Computed values

Ga3Al3InP4Sb3 [Cm, no. 8], (001)-plane biaxial strain: -1.5%; HSE06; largest Ga–ligand distance in the first coordination shell: 2.626 Å; lattice strain perpendicular to the (001) planes: 1.140 %
GaSc2YN4 [Cmmm, no. 65], (001)-plane biaxial strain: -0.8%; r²SCAN; largest Ga–ligand distance in the first coordination shell: 2.278 Å; lattice strain perpendicular to the (001) planes: 0.460 %